DFT results

## amorphous HfO2 with 6.7 OH per nm², HfCl4 adsorbed on a full inhibitor layer of 1,2,4-triazole (bound by triazole + OH* → C2H2N3* + H2O; 4.2 per nm²), 1.19 nm² cell
transition-state theory on r2SCAN+rVV10 results
remark: not checked against measurements; one patch of a glass that a learned potential made; with estimated vibrations
Arrhenius activation energy of molecular desorption at 250 °C: 1.38 eV
log₁₀ of the Arrhenius prefactor for desorption of the intact molecule, in s⁻¹, at 250 °C: 18.2
log10[k_des,mol (s⁻¹)] at 150 °C: 1.7
log10[k_des,mol (s⁻¹)] at 250 °C: 4.9
log10[k_des,mol (s⁻¹)] at 350 °C: 7.0